Calculated properties

* Be2Ta3 (P4/mbm), monocrystalline with (111) top facet, current flow along [10-1], zero surface specularity: r2SCAN + a Boltzmann size-effect model (remark: not checked against measurements; its bulk resistivity comes from a calculation that missed its lab check; the phonons aren't converged) film resistivity ρ at t = 5 nm, T = 295 K 46.6 μΩ·cm, film resistivity ρ at t = 10 nm, T = 295 K 40.4 μΩ·cm, film resistivity ρ at t = 20 nm, T = 295 K 37.5 μΩ·cm
* the gas-phase ion-pair formation e⁻ + WO(OH)2 → WO(OH)⁺ + OH⁻ + e⁻: B2GP-PLYP-D3(BJ)//ωB97X-D3(BJ) (remark: not checked against measurements) 0 K thermochemical threshold energy 11.62 eV
* bare amorphous InGaZnO4, surface Zn atom (bonded to 3 O; 1.4 Å below the adsorbate-free surface's top heavy atom) beside reacted H2O (split into OH (on Ga and In) and H (on O)), coverage 0.86 per nm²: r2SCAN ΔSCF on r2SCAN+rVV10 geometries (remark: its lab check passed, but had no case like this; one small patch, and a learned potential made the glass; its calibration, in a metal, may not carry over; other products may be lower) BE(Zn 2p3/2) relative to E_vac of the surface prior to adsorption (single-line experimental calibration) 1028.20 eV
* amorphous Hf2Si2O5N2, reaction Hf-N + HF → Hf-F + H-N of one molecule with one Hf-N bond, at one 2.21 Å bond picked as typical, with the attacked Hf bonded to 5 O and 1 N, and the leaving N to 1 Si and 3 Hf at angles of 99°, 104° and 120° to the bond: PBE0-D3(BJ) on r2SCAN+rVV10 geometries (remark: a learned potential made the glass; the molecule splits at another bond first; the attacked bond doesn't fully break) calculated HOMO–LUMO gap of the product cell at Γ 5.47 eV
* amorphous Ga-Zn oxide (Ga:Zn = 2:1), Ga atom (neighbours O at 1.81, 1.83, 1.86 and 1.96 Å; nearest metal Zn at 2.74 Å; 4.65 Å from the defect) at an O vacancy (charge +1; the missing O was bonded to 3 Ga; nearest metals Ga at 1.8 Å, Ga at 1.9 Å, Ga at 2.7 Å, Ga at 3.4 Å and Zn at 3.4 Å): DFT (r2SCAN) (remark: a learned potential made the glass; this form is never the stable one in HSE06) s-orbital spin population in the atom's PAW sphere 0.006 electrons, atomic p spin population (PAW sphere) 0.005 electrons, on-site d spin population (PAW sphere) 0.000 electrons
* hydroxylated α-Al2O3(0001), with 15.3 bridging OH per nm², F atom (in F4P; bonded to P; F-P 1.59 Å; one of 2 alike) of reacted PF5 (split into F4HOP (with OH from the slab, with no bond to the surface) and F (on Al)), coverage 0.73 per nm²: PBEsol ΔSCF on r2SCAN+rVV10 geometries (remark: not checked against measurements; other products may be lower) shift in fluorine 1s binding energy from the average for nonequivalent fluorine atoms bonded to phosphorus in PF5 vapor -3.31 eV
* perovskite polymorph of PbTiO3, P4mm film in (001) orientation, strained -3% along both in-plane directions: DFT (PBEsol) (remark: not checked against measurements; functionals give different forms of the perovskite cell) E(strained) − E(stress-free) 0.3 meV per formula unit, mean of the two in-plane principal stresses (tension taken as positive) 0.3 GPa
* monoclinic HfO2, hafnium vacancy (V(Hf)), total spin moment of 1 μB in the -3 charge state and 0 μB in the -4 charge state: HISS (remark: one charge is never the lowest (negative U); the host also self-traps holes; such barriers missed their lab check, and real ones can be far lower) Marcus barrier for hole capture in charge state -4 0.11 eV
* initially bare TiN(100), after adsorbing 2.8 O per nm², removal of one surface atom as TiO(g), 0.71 nm² cell: r2SCAN+rVV10 (remark: not checked against measurements; a rebuilt layer, which a real surface needn't reach; an upper bound) E_rem, lowest value among the sites found, any ligands sourced from the surface 7.02 eV
* bare Mo(110) versus methylated amorphous SiO2 (a model of SiOCH), with 2.8 Si-CH3 and 1.4 OH per nm², initial uptake of bis(ethylcyclopentadienyl)ruthenium after the inhibitor butylphosphonic acid (100 Pa; a full layer wherever it stays), precursor at 10 Pa: transition-state theory on r2SCAN+rVV10 (no better than guessing on published processes) (remark: this method missed its lab check on sticking probabilities; first steps on ideal surfaces, not a film's selectivity; one patch of a glass that a learned potential made; the slab may have a lower form; this approach missed its lab check on selectivity; uptake on Mo(110) may be too low) log10 of the uptake selectivity for Mo(110) over SiOCH (ratio of rates) at 150 °C -77.1, log10 of the uptake selectivity for Mo(110) over SiOCH (ratio of rates) at 250 °C -62.4, log10 of the uptake selectivity for Mo(110) over SiOCH (ratio of rates) at 350 °C -52.4
* amorphous In-Ga-O with In:Ga = 1:1, In atom (bonded to 6 O; 3.60 Å from the defect) at an O vacancy (charge 0; the missing O was bonded to 1 In and 2 Ga; nearest metals Ga at 1.6 Å, In at 1.6 Å, Ga at 2.7 Å, Ga at 3.0 Å and In at 3.2 Å): DFT (r2SCAN) (remark: not checked against measurements; a learned potential made the glass; with the core hole its sign may differ) ΔEB(In 1s, initial state) with respect to the pristine-film In average -0.44 eV, defect-induced initial-state shift in the In 1s binding energy of the same atom -0.21 eV
* AlNi (Pm-3m), V_Ni–O complex, O coordinated by 4 Al and 1 Ni, vacancy formation energy included, O from H2O releasing H2, removed Ni referenced to elemental Ni: DFT (r2SCAN) (remark: not checked against measurements) solution energy without ZPE correction 1.53 eV, ZPE-corrected solution energy 1.29 eV
* AlN (P63mc), wurtzite, (10-10)[0001] shear, all other stress components relaxed: DFT (PBEsol) (remark: past the first instability in r2SCAN) shear component of the Cauchy stress at an imposed shear strain of 28% 25.6 GPa, shear component of the Cauchy stress at an imposed shear strain of 29.3% 25.8 GPa, shear component of the Cauchy stress at an imposed shear strain of 31.5% 25.4 GPa
* one hydrogen atom introduced into the amorphous WN structure, single cell, lowest-energy site, N neighbors at 1.03, 2.33 and 2.40 Å: DFT (r2SCAN) (remark: a learned potential made the glass) H Bader charge 0.46 e, H partial volume (approx.) 0.0 Å3, largest shift in a host atom's position (one nitrogen atom) 0.31 Å
* a-SiO2 (normal density, bond-switching model), one N2 molecule, most stable site in a single supercell, center 3.25 Å from the nearest unperturbed host atom, shortest guest–host distance d(N–O) = 3.13 Å: r2SCAN+rVV10 (remark: not checked against measurements; the glass is a bond-switching model) incorporation energy relative to the isolated gas species (negative if bound) -0.30 eV, ZPE correction to the solution energy 0.02 eV
* HfO2/SiO2 on Si(001) (model 2), model's 13 Si atoms bonded to four O in the amorphous SiO2 on the channel's upper face in a stack: PBEsol on HSE06 geometries (remark: atoms' shifts narrowly missed their lab check; one small model of the interface; the frozen core made Si's shifts 12% too large in test molecules; includes this model's interface dipole) average initial-state Si 2p core-level binding energy shift with respect to the mean line position within the silicon 1.65 eV, lowest initial-state contribution to the Si 2p chemical shift from the mean peak position inside the silicon 1.26 eV, highest Si 2p binding energy shift in the initial-state approximation, referenced to the average inside the silicon 2.09 eV
* the Pd3Si-terminated Fe2P-type Pd2Si(0001) / 7 atomic planes of N-terminated rock-salt TiN(111) / Pd3Si-terminated Fe2P-type Pd2Si(0001) junction, listed from the bottom up, matched at 3:13:3 surface cells, strained by up to 2.6%, each crystal's close-packed rows turned from the last one's by 7° then 7°, the two leads twinned: DFT (PBEsol) (remark: the same calculation in r2SCAN missed its lab check; an idealized interface) work of adhesion between TiN and upper Pd2Si 1.79 J m⁻²
* atomic P adlayer on Co(0001), surface cell area 0.85 nm²: RPBE//rev-vdW-DF2 (remark: not checked against measurements) adlayer formation energy per adsorbate at 1.2/nm², with gaseous PH3 and H2 as reference states -0.98 eV, adlayer formation energy per adsorbate at 4.7/nm², with gaseous PH3 and H2 as reference states -0.94 eV, adlayer formation energy per adsorbate at 7.1/nm², with gaseous PH3 and H2 as reference states -0.87 eV, adlayer formation energy per adsorbate at 9.4/nm², with gaseous PH3 and H2 as reference states -0.80 eV, adlayer formation energy per adsorbate at 10.6/nm², with gaseous PH3 and H2 as reference states -0.75 eV, adlayer formation energy per adsorbate at 11.8/nm², with gaseous PH3 and H2 as reference states -0.72 eV
* GaAs (F-43m) with a substitutional tin concentration of 1.4×10²¹ cm⁻³ (6.25% of the gallium sublattice), periodic dopants in the neutral charge state, lattice vectors of the r2SCAN-relaxed undoped host, spin-orbit effects omitted: HSE06 on r2SCAN geometries (remark: this method missed its lab check; the Fermi level is uncertain; the sampled k-points may miss some valleys) EF − EV 2.031 eV, upward shift of the absorption onset energy 0.787 eV
* initially bare InP(110), after adsorbing 8.2 HCl per nm², removal of one surface atom as PCl3(g), 1.47 nm² cell: RPBE//r2SCAN+rVV10 (remark: not checked against measurements; a rebuilt layer, which a real surface needn't reach; an upper bound) E_rem, lowest value among the sites found, any ligands sourced from the surface 1.95 eV
* amorphous In-Ga-Zn-O (In:Ga:Zn = 2:2:1), O atom (bonded to 1 In and 2 Ga; 2.55 Å from the defect) at interstitial H (charge -1; as H on metal; nearest metals Ga at 1.8 Å, Zn at 1.9 Å, In at 2.0 Å, Ga at 3.3 Å and Zn at 3.7 Å): DFT (r2SCAN) (remark: not checked against measurements; a learned potential made the glass; usually not the lowest form at this charge; without the cell's charged background, about 0.2 eV higher per unit of positive charge; with the core hole its sign may differ) ΔEB(O 1s, initial state) with respect to the pristine-film O average 0.11 eV, defect-induced initial-state shift in the O 1s binding energy of the same atom 0.03 eV
* isolated neutral Kr–Rb diatomic system, lowest-lying state found, measured from the free-atom dissociation limit: scalar-relativistic ωB97M-V (remark: not checked against measurements) interaction potential at an internuclear distance of 0.3 Å 8500.3 eV, interaction potential at an internuclear distance of 0.35 Å 5753.4 eV, interaction potential at an internuclear distance of 0.4 Å 3984.9 eV, interaction potential at an internuclear distance of 0.45 Å 2870.2 eV, interaction potential at an internuclear distance of 0.5 Å 2146.3 eV, interaction potential at an internuclear distance of 0.6 Å 1166.1 eV
* isolated slab with 8 metal-atom layers built from bulk ferroelectric Pca21 ZrO2 in the (101) orientation, c as the polar axis, biaxial strain of -3%, OH⁻/H⁺ adsorbed on the positive/negative polar surfaces, 1 each per 35 Å²: r2SCAN+rVV10 (remark: not checked against measurements) surface energy per unit area (mean of both faces, relative to the equally strained crystal and free H2O at 0 K) 1.29 J m⁻², energy relative to the bulk monoclinic (P21/c) phase without strain and free H2O at 0 K 462.2 meV per cation, bulk energy difference ΔE (equally strained parent crystal minus unstrained monoclinic P21/c) 111.8 meV per cation
* pre-reaction adduct in the vapor-phase ligand substitution WF6 + SiH3N(CH3)2 → W(N(CH3)2)F5 + SiH3F, multiplicity: singlet: ωB97X-D3(BJ) d(Si–F) for the bond formed by the reaction 2.49 Å, Si-F MBO (bond formed on reaction) 0.09